According to DFT-r2SCAN, an N vacancy near the interface of SiO2 on Si3N4 (1.1 Å into the amorphous SiO2 from interface 1) (remark: one site in one model; shallow levels aren't counted; the defect moves or rebonds away from this site; probably a metastable form) has a most stable defect charge state with the Fermi energy at the amorphous Si3N4 valence-band edge of 1 e and a q(E_F = E_CBM), a-Si3N4 of -1 e.